Relaxed structures from a DFT study of the etch step (*N)2SiF2 + HF(g) + iPrOH(g) → (*N)SiF3 + *NH + CH3(CH(CH3)(OH))(g) (HF breaking the Si-N back bond, with iPrOH as the proton's relay; once the site has reacted with 1 HF; the site also has a dative bond to *NH2) on β-Si3N4(0001) with 6.0 NH2 and 6.0 NH per nm²

They can include metastable forms, forms that only their symmetry keeps from distorting, and reference structures, such as a clean host or a free molecule. Many lattices were held, and may come from another functional. Learned potentials proposed many of the starting structures, and made any amorphous part.

A slab (3 C, 3 F, 53 H, 68 N, 1 O and 45 Si atoms), relaxed in r2SCAN+rVV10 with the first 60 atoms held:
173
Lattice="13.1581 0 0 -6.5791 11.3953 0 0 0 27.5" pbc="T T F"
H 10.907 0.976 6
H 6.859 1.361 6
H 1.971 1.461 6
H 4.328 4.775 6
H 0.28 5.159 6
H 8.55 5.26 6
H -2.251 8.573 6
H 6.859 8.958 6
H 1.971 9.058 6
H 4.546 1.866 6.36
H -0.657 2.727 6.36
H 9.269 3.005 6.359
H -2.033 5.664 6.36
H 5.922 6.525 6.36
H 2.689 6.803 6.359
H 4.546 9.463 6.36
H -0.657 10.323 6.36
H -3.89 10.602 6.359
N 8.772 0 7.197
Si 10.487 0.212 7.197
Si 7.731 1.379 7.197
Si 1.52 2.207 7.197
N -0.203 2.392 7.197
N 4.609 2.426 7.197
N 8.752 2.779 7.197
N 2.193 3.798 7.197
Si 3.908 4.011 7.197
Si 1.152 5.177 7.197
Si 8.099 6.006 7.197
N -1.97 6.225 7.197
N 6.376 6.191 7.197
N 2.173 6.577 7.197
N -4.386 7.597 7.197
Si -2.672 7.809 7.197
Si 7.731 8.975 7.197
Si 1.52 9.804 7.197
N -0.203 9.989 7.197
N 4.609 10.023 7.197
N -4.406 10.375 7.197
N 4.386 0 8.649
N 10.985 1.02 8.649
N 1.97 1.372 8.649
N 6.783 1.406 8.649
Si 5.059 1.591 8.649
Si -1.152 2.42 8.649
Si 9.251 3.586 8.649
N -2.193 3.799 8.649
N 4.406 4.818 8.649
N 0.203 5.205 8.649
N 8.549 5.171 8.649
Si -1.52 5.389 8.649
Si 5.427 6.218 8.649
Si 2.672 7.384 8.649
N 4.386 7.597 8.649
N -2.173 8.617 8.649
N 1.97 8.969 8.649
N 6.782 9.003 8.649
Si 5.059 9.188 8.649
Si -1.152 10.017 8.649
Si -3.908 11.183 8.649
Si 10.487 0.185 10.091
Si 7.742 1.381 10.097
Si 1.521 2.193 10.139
N -0.209 2.393 10.081
N 4.625 2.418 10.096
N 8.764 2.783 10.091
N 2.198 3.79 10.121
Si 3.915 4 10.097
Si 1.168 5.171 10.087
Si 8.09 6.012 10.103
N -1.948 6.221 10.091
N 6.364 6.19 10.089
N 2.168 6.589 10.096
N -4.38 7.602 10.119
Si -2.663 7.807 10.108
Si 7.742 8.992 10.102
Si 1.493 9.8 10.101
N -0.229 9.992 10.101
N 4.621 10.006 10.097
N -4.404 10.406 10.111
N 2.194 11.385 10.12
N 10.988 0.987 11.55
Si -1.201 2.4 11.472
Si 9.243 3.609 11.543
N 4.385 4.829 11.534
Si -1.509 5.382 11.536
Si 5.418 6.21 11.545
Si 2.669 7.406 11.548
N 6.793 8.98 11.548
N 1.919 1.405 11.628
N 6.815 1.4 11.553
Si 5.096 1.601 11.556
N -2.188 3.795 11.591
N 0.219 5.161 11.557
N 8.541 5.179 11.553
N 4.382 7.597 11.643
N -2.164 8.594 11.568
N 1.935 8.966 11.556
Si 5.084 9.176 11.558
Si -1.183 10.015 11.567
Si -3.936 11.227 11.589
N 4.378 0.022 11.665
N -0.209 2.347 12.94
N 4.698 2.54 12.928
N 8.794 2.709 12.919
N -1.989 6.234 12.924
N 6.413 6.185 12.926
N 2.176 6.539 12.946
N 4.56 10.03 12.944
N -4.468 10.307 12.929
Si 10.465 0.199 13.013
Si 7.744 1.369 13.016
Si 3.935 4.057 13.015
Si 1.207 5.154 12.958
Si 8.104 5.988 13.044
Si -2.678 7.803 13.04
Si 7.72 8.917 13.018
Si 1.524 9.801 13.017
N -0.171 10.025 12.952
N 2.214 3.797 13.166
N 8.783 7.568 13.151
N 2.187 11.385 13.152
Si 1.611 2.182 13.251
H -0.617 1.531 13.488
H -0.62 3.059 13.575
H 2.962 6.456 13.601
H 6.061 6.83 13.634
H 4.13 9.387 13.61
H -0.485 10.737 13.613
H 4.422 1.918 13.679
H 9.37 2.951 13.72
H -2.21 5.577 13.673
H -3.972 10.562 13.773
F 2.716 1.206 13.996
N 11.169 0.962 14.392
N 4.287 4.972 14.425
N 6.734 8.809 14.425
N 2.11 8.991 14.425
N 6.781 1.317 14.452
N 8.402 5.188 14.531
N 0.203 5.302 14.48
H -0.216 6.236 14.504
N -2.161 8.518 14.507
H -1.307 9.055 14.532
H 7.944 4.288 14.612
H -0.658 4.626 14.618
H 1.839 8.032 14.584
H 6.1 9.562 14.644
H 10.995 1.917 14.708
H 6.192 2.113 14.657
F -1.85 3.852 14.659
H 5.244 5.182 14.667
F 0.998 2.295 14.904
H 9.345 5.089 14.894
H 11.401 0.363 15.171
H 3.705 4.748 15.229
H 7.181 8.426 15.247
H -2.844 8.829 15.179
H 7.296 1.03 15.275
H 0.82 5.173 15.297
H 2.066 9.536 15.276
H 1.751 3.414 15.868
O 2.069 4.205 16.358
H 3.106 1.829 16.951
H 4.41 3.031 17.014
C 3.516 2.663 17.529
C 2.493 3.778 17.66
H 3.908 5.387 17.822
H 1.616 3.403 18.208
C 3.045 4.995 18.369
H 2.29 5.782 18.432
H 3.813 2.288 18.512
H 3.367 4.739 19.381

A slab (3 C, 3 F, 53 H, 68 N, 1 O and 45 Si atoms), relaxed in r2SCAN+rVV10 with the first 60 atoms held:
173
Lattice="13.1581 0 0 -6.5791 11.3953 0 0 0 27.5" pbc="T T F"
H 10.907 0.976 6
H 6.859 1.361 6
H 1.971 1.461 6
H 4.328 4.775 6
H 0.28 5.159 6
H 8.55 5.26 6
H -2.251 8.573 6
H 6.859 8.958 6
H 1.971 9.058 6
H 4.546 1.866 6.36
H -0.657 2.727 6.36
H 9.269 3.005 6.359
H -2.033 5.664 6.36
H 5.922 6.525 6.36
H 2.689 6.803 6.359
H 4.546 9.463 6.36
H -0.657 10.323 6.36
H -3.89 10.602 6.359
N 8.772 0 7.197
Si 10.487 0.212 7.197
Si 7.731 1.379 7.197
Si 1.52 2.207 7.197
N -0.203 2.392 7.197
N 4.609 2.426 7.197
N 8.752 2.779 7.197
N 2.193 3.798 7.197
Si 3.908 4.011 7.197
Si 1.152 5.177 7.197
Si 8.099 6.006 7.197
N -1.97 6.225 7.197
N 6.376 6.191 7.197
N 2.173 6.577 7.197
N -4.386 7.597 7.197
Si -2.672 7.809 7.197
Si 7.731 8.975 7.197
Si 1.52 9.804 7.197
N -0.203 9.989 7.197
N 4.609 10.023 7.197
N -4.406 10.375 7.197
N 4.386 0 8.649
N 10.985 1.02 8.649
N 1.97 1.372 8.649
N 6.783 1.406 8.649
Si 5.059 1.591 8.649
Si -1.152 2.42 8.649
Si 9.251 3.586 8.649
N -2.193 3.799 8.649
N 4.406 4.818 8.649
N 0.203 5.205 8.649
N 8.549 5.171 8.649
Si -1.52 5.389 8.649
Si 5.427 6.218 8.649
Si 2.672 7.384 8.649
N 4.386 7.597 8.649
N -2.173 8.617 8.649
N 1.97 8.969 8.649
N 6.782 9.003 8.649
Si 5.059 9.188 8.649
Si -1.152 10.017 8.649
Si -3.908 11.183 8.649
Si 10.485 0.188 10.089
Si 7.738 1.374 10.092
Si 1.52 2.196 10.138
N -0.209 2.396 10.081
N 4.62 2.419 10.092
N 8.765 2.776 10.091
N 2.199 3.793 10.125
Si 3.916 4.003 10.099
Si 1.168 5.174 10.091
Si 8.094 6.009 10.106
N -1.947 6.225 10.09
N 6.367 6.187 10.095
N 2.175 6.588 10.096
N -4.382 7.6 10.122
Si -2.664 7.809 10.107
Si 7.741 8.992 10.102
Si 1.492 9.799 10.1
N -0.23 9.987 10.101
N 4.621 10.009 10.096
N -4.408 10.406 10.11
N 2.193 11.382 10.112
N 10.976 1.002 11.544
N 6.795 1.359 11.531
Si 5.088 1.595 11.548
Si -1.203 2.41 11.472
Si 9.247 3.589 11.549
N 4.393 4.832 11.54
Si -1.507 5.39 11.538
Si 2.68 7.406 11.547
N 6.79 8.989 11.548
N 1.91 1.405 11.628
N -2.186 3.804 11.585
N 0.222 5.17 11.564
N 8.555 5.174 11.559
Si 5.43 6.21 11.56
N -2.175 8.603 11.565
N 1.939 8.962 11.552
Si 5.08 9.188 11.561
Si -1.187 10.018 11.564
Si -3.941 11.23 11.587
N 4.368 0.02 11.661
N 4.393 7.602 11.652
N -0.217 2.369 12.943
N 4.698 2.538 12.917
N 8.773 2.703 12.919
N -1.988 6.252 12.919
N 2.194 6.538 12.943
N 4.559 10.053 12.945
N -4.473 10.321 12.934
Si 10.445 0.22 13.008
Si 7.727 1.367 12.996
Si 3.931 4.05 13.014
Si 1.212 5.162 12.967
Si 8.127 5.993 13.028
N 6.429 6.199 12.954
Si -2.679 7.816 13.039
Si 7.717 8.933 13.013
Si 1.519 9.799 13.009
N -0.177 10.017 12.951
N -4.381 7.586 13.149
N 2.173 11.385 13.13
N 2.21 3.794 13.17
Si 1.604 2.18 13.251
H -0.666 1.587 13.52
H -0.594 3.114 13.554
H 2.978 6.453 13.598
H 6.097 6.9 13.619
H 4.113 9.411 13.604
H -0.486 10.732 13.612
H 4.444 1.916 13.676
H 8.692 3.332 13.728
H -2.14 5.616 13.703
H -3.978 10.584 13.775
F 2.723 1.213 13.992
N 11.133 1.011 14.379
N 6.771 1.328 14.438
N 4.288 4.964 14.423
N 8.519 5.057 14.436
N 6.721 8.827 14.422
N 2.115 8.997 14.418
N 0.24 5.329 14.495
H -0.14 6.277 14.539
N -2.165 8.523 14.512
H -1.305 9.051 14.529
H 6.218 2.151 14.638
H 5.25 5.179 14.633
H 1.861 8.032 14.57
H 6.064 9.578 14.581
H 10.841 1.941 14.674
F -1.817 4.007 14.731
H -0.68 4.669 14.659
H 9.483 4.92 14.735
F 0.989 2.272 14.902
H 11.386 0.441 15.173
H 3.731 4.722 15.24
H 7.945 5.266 15.243
H -2.851 8.88 15.158
H 7.32 1.073 15.251
H 0.865 5.175 15.3
H 7.218 8.585 15.269
H 2.054 9.537 15.27
H 1.773 3.38 15.844
O 2.112 4.138 16.371
H 3.136 1.736 16.859
H 4.43 2.935 17.045
C 3.519 2.533 17.503
C 2.484 3.635 17.659
H 3.873 5.245 17.973
H 1.588 3.223 18.148
H 3.78 2.1 18.474
C 2.996 4.81 18.463
H 2.23 5.584 18.545
H 3.282 4.497 19.47

A slab (3 C, 3 F, 53 H, 68 N, 1 O and 45 Si atoms), relaxed in r2SCAN+rVV10 with the first 60 atoms held:
173
Lattice="13.1581 0 0 -6.5791 11.3953 0 0 0 27.5" pbc="T T F"
H 10.907 0.976 6
H 6.859 1.361 6
H 1.971 1.461 6
H 4.328 4.775 6
H 0.28 5.159 6
H 8.55 5.26 6
H -2.251 8.573 6
H 6.859 8.958 6
H 1.971 9.058 6
H 4.546 1.866 6.36
H -0.657 2.727 6.36
H 9.269 3.005 6.359
H -2.033 5.664 6.36
H 5.922 6.525 6.36
H 2.689 6.803 6.359
H 4.546 9.463 6.36
H -0.657 10.323 6.36
H -3.89 10.602 6.359
N 8.772 0 7.197
Si 10.487 0.212 7.197
Si 7.731 1.379 7.197
Si 1.52 2.207 7.197
N -0.203 2.392 7.197
N 4.609 2.426 7.197
N 8.752 2.779 7.197
N 2.193 3.798 7.197
Si 3.908 4.011 7.197
Si 1.152 5.177 7.197
Si 8.099 6.006 7.197
N -1.97 6.225 7.197
N 6.376 6.191 7.197
N 2.173 6.577 7.197
N -4.386 7.597 7.197
Si -2.672 7.809 7.197
Si 7.731 8.975 7.197
Si 1.52 9.804 7.197
N -0.203 9.989 7.197
N 4.609 10.023 7.197
N -4.406 10.375 7.197
N 4.386 0 8.649
N 10.985 1.02 8.649
N 1.97 1.372 8.649
N 6.783 1.406 8.649
Si 5.059 1.591 8.649
Si -1.152 2.42 8.649
Si 9.251 3.586 8.649
N -2.193 3.799 8.649
N 4.406 4.818 8.649
N 0.203 5.205 8.649
N 8.549 5.171 8.649
Si -1.52 5.389 8.649
Si 5.427 6.218 8.649
Si 2.672 7.384 8.649
N 4.386 7.597 8.649
N -2.173 8.617 8.649
N 1.97 8.969 8.649
N 6.782 9.003 8.649
Si 5.059 9.188 8.649
Si -1.152 10.017 8.649
Si -3.908 11.183 8.649
Si 10.488 0.186 10.092
Si 7.744 1.379 10.094
Si 1.519 2.188 10.148
N -0.209 2.395 10.079
N 4.628 2.419 10.095
N 8.761 2.784 10.09
N 2.2 3.788 10.127
Si 3.916 3.999 10.098
Si 1.168 5.167 10.086
Si 8.089 6.012 10.104
N -1.948 6.222 10.09
N 6.363 6.19 10.09
N 2.171 6.585 10.094
N -4.381 7.601 10.119
Si -2.663 7.806 10.107
Si 7.743 8.993 10.102
Si 1.493 9.8 10.102
N -0.229 9.989 10.102
N 4.622 10.006 10.097
N -4.404 10.406 10.112
N 2.195 11.384 10.116
N 10.989 0.988 11.548
N 6.818 1.394 11.55
Si 5.1 1.591 11.549
Si -1.204 2.406 11.47
Si 9.239 3.608 11.543
N 4.389 4.832 11.543
Si -1.509 5.38 11.534
Si 5.42 6.218 11.546
Si 2.669 7.406 11.541
N 6.794 8.98 11.548
N 1.91 1.4 11.641
N 10.963 3.798 11.582
N 0.22 5.156 11.555
N 8.528 5.175 11.556
N 4.381 7.601 11.644
N -2.167 8.59 11.569
N 1.938 8.965 11.555
Si 5.085 9.181 11.558
Si -1.182 10.009 11.569
Si -3.938 11.229 11.593
N 4.379 0.016 11.66
N -0.22 2.372 12.932
N 4.701 2.524 12.921
N 8.794 2.702 12.918
N -1.998 6.228 12.922
N 6.404 6.205 12.938
N 2.174 6.526 12.929
N 4.567 10.033 12.947
N -4.464 10.307 12.933
Si 10.469 0.201 13.016
Si 7.748 1.358 13.013
Si 3.926 4.032 12.998
Si 1.207 5.137 12.957
Si 8.1 5.987 13.046
Si -2.681 7.799 13.04
Si 7.722 8.921 13.018
Si 1.526 9.791 13.023
N -0.168 10.011 12.952
N 2.192 11.377 13.147
N 2.217 3.784 13.184
N 8.779 7.566 13.152
Si 1.6 2.166 13.293
H -0.63 1.559 13.479
H 4.386 1.887 13.645
H -0.634 3.083 13.566
H 2.892 6.565 13.647
H 6.096 6.918 13.605
H 4.128 9.388 13.606
H -0.487 10.713 13.622
H 9.377 2.94 13.717
H -2.213 5.564 13.669
H -3.969 10.563 13.777
F 2.761 1.199 13.99
N 11.161 0.969 14.393
N 6.782 1.301 14.446
H 5.345 5.187 14.449
H -0.295 6.221 14.381
N 6.727 8.802 14.421
N 2.118 8.995 14.435
N 4.381 4.859 14.48
N 8.397 5.176 14.528
N 0.199 5.326 14.459
N -2.17 8.518 14.504
H 6.178 2.086 14.639
H 7.937 4.276 14.597
H -1.304 9.031 14.556
H 6.09 9.556 14.63
H 11.001 1.926 14.712
F -1.865 3.851 14.663
H -0.597 4.617 14.666
H 1.822 8.068 14.702
F 0.992 2.219 14.88
H 9.344 5.059 14.876
H 11.484 0.382 15.149
H 4.307 4.174 15.231
H 0.88 5.401 15.239
H 7.186 8.445 15.248
H -2.846 8.8 15.195
H 2.185 9.591 15.25
H 7.297 1.025 15.273
H 3.138 5.723 15.57
O 2.356 6.025 16.098
H 1.784 3.568 16.874
H 3.534 3.665 17.13
C 2.496 5.545 17.445
C 2.563 4.026 17.488
H 4.616 5.911 17.591
H 1.578 5.874 17.946
C 3.695 6.199 18.109
H 3.609 7.286 18.073
H 2.452 3.667 18.515
H 3.782 5.888 19.154
